formula; symmetry; system; functional; near-Fermi-level density of states (DOS, window half-width ≈ 0.4 eV) [states/eV per atom]
orthorhombic intermetallic Li2Tl; Cmcm; In(Tl), on 1 of 12 sublattice sites; AM05; 0.295